Calculated properties

## Ti<sub>3</sub>HfO<sub>8</sub> in C2/m
AM05 results
calculated energy band gap: 1.91 eV

## GaBi<sub>2</sub>SbS<sub>6</sub>, two-dimensional structure
HSEsol results
calculated energy band gap: 1.47 eV

## Nb<sub>2</sub>TaBaO<sub>6</sub> in Amm2, neutral O vacancy defect (next to 2 Nb and 2 Ta), 30-atom cell, chemical potentials of the pure elements
GGA-PBE results
remark: doubtful: it includes the strain energy of another functional's geometry
formation energy: 4.74 eV

## tin monocarbide (SnC) in C2/m
RPBE results
D(E) averaged from about 0.4 eV below to about 0.4 eV above E<sub>F</sub>: 0.130 states/eV per atom

## (110)-oriented TaHfC<sub>2</sub> surface in P4/mmm, thickness t = 6.8 Å
optB88-vdW results
remark: doubtful: it includes the strain energy of another functional's geometry
γ<sub>surf</sub>: 1.82 J m-2

## In2Al3AsSb4 in R3m, (11-20) surface, 4.4 Å film
GGA-PBE results
avg. NN distance r<sub>NN</sub>: 2.630 angstrom
z<sub>max</sub> − z<sub>min</sub> of the slab's atomic positions: 3.171 angstrom
minimum distance between any two atoms: 2.432 angstrom

## Si<sub>2</sub>CGe in P3m1, neutral C vacancy defect (site 1 of 2), 32-atom host supercell
GGA-PBE results
remark: doubtful
D(E) averaged from about 0.4 eV below to about 0.4 eV above E<sub>F</sub>: 0.206 states/eV per atom

## SnCdAsP in I2<sub>1</sub>2<sub>1</sub>2<sub>1</sub>
HSE06 hybrid DFT results
calculated energy band gap: 0.58 eV

## TaWS4 in P-6m2, neutral W vacancy, 24-atom cell, from the pure elements
DFT-LDA results
remark: doubtful: it includes the strain energy of another functional's geometry
formation energy: 6.43 eV

## In<sub>2</sub>SeS in Pmn2<sub>1</sub>
PET-OMat-S (machine-learned potential) results
volume per atom: 27.9 Å^3/atom

## (110)-oriented zincblende tantalum(IV) carbide surface, thickness t = 5.0 Å
PW91 results
work function Φ: 4.03 eV
experiment: TaC (Fm-3m): work function = 3.8 eV

## SnSiC2 in P3m1, neutral Sn vacancy (site 3 of 3), 36-atom cell
r2SCAN meta-GGA results
remark: doubtful: the moment doesn't fit the electron count, so bands are partly filled on this k-mesh
calculated energy gap between occupied and unoccupied states: 0.000 eV